r2SCAN gives a (10-10) slab of trigonal BiGeBO5 in P31 a γ_surf of 0.73 J m-2.
HSE06, as a correction to r2SCAN+rVV10 predicts that a (100) slab of tetragonal MgAl2Te4 in I-4 (atoms: as cut, against: water) has an ionization energy I from DFT-HSE06 of 6.69 eV and an EA (HSE06) of 3.75 eV.
r2SCAN+rVV10 gives a (151) slab of orthorhombic RbTe3 in Cmcm a γ_surf of 0.22 J m-2.
r2SCAN+rVV10 gives TaOI3 in C2/m a V/N of 31.0 Å3/atom.